## TiMo3C4 (space group C2/m), +1% biaxial strain in the (001) plane, other dimensions held
PBEsol results
mean density of states in a window of roughly ±0.2 eV centred on EF: 0.440 states/eV per atom
E_strain: 4.736 meV atom⁻¹
average in-plane stress (tensile positive): 7.841 GPa